First-principles data

With r2SCAN, we obtain for vacancy-compensated Ga-doped Pca2₁ ZrO₂, Ga on 6.25% of cation sites and vacancies on 1.56% of O sites ((001) film at +2% biaxial strain, one quasi-random Zr30Ga2O63 cell, single domain, axis 1 the long one and 3 along the polarization as counted from fluorite) (remark: not checked against measurements; the polar phase is strongly distorted) a piezoelectric stress coefficient e33 of -1.76 C m⁻², a piezoelectric stress coefficient e31 of -2.69 C m⁻², a piezoelectric stress coefficient e32 of -1.98 C m⁻², a piezoelectric stress coefficient e15 of -0.51 C m⁻² and a piezoelectric stress coefficient e24 of 0.79 C m⁻².
Calculations on vacancy-compensated Sc-doped Pca2₁ HfO₂, Sc on 6.25% of cation sites and vacancies on 1.56% of O sites ((111) film at -2% biaxial strain, one quasi-random Hf30Sc2O63 cell, single domain, axis 1 the long one and 3 along the polarization as counted from fluorite) with r2SCAN (remark: not checked against measurements) yield a piezoelectric stress coefficient e33 of -1.32 C m⁻², a piezoelectric stress coefficient e31 of -1.10 C m⁻², a piezoelectric stress coefficient e32 of -1.37 C m⁻², a piezoelectric stress coefficient e15 of -0.14 C m⁻² and a piezoelectric stress coefficient e24 of 0.66 C m⁻².
With r²SCAN+rVV10, we obtain for wurtzite AlN co-doped with Be (8.33% of cation sites) and Sn (8.33% of cation sites) (stress-free, one quasi-random Al40Be4Sn4N48 cell, single domain) a frozen-ion piezoelectric stress coefficient e33 of -0.43 C m⁻², an ionic contribution to the piezoelectric coefficient e33 of 2.03 C m⁻² and a C33 at fixed internal atomic coordinates of 463 GPa.
Calculations on zinc blende GaN doped with 16.7% B on the cation sites (stress-free, one quasi-random Ga40B8N48 cell) with PBEsol (remark: not checked against measurements) yield an energy above the wurtzite phase of 9.6 meV per formula unit.